DFT results

NaTl-type NaIn, +1.2% (001) biaxial strain; GGA-PBEsol (remark: doubtful); electron-phonon resistivity at 300 K 25.8 μΩ cm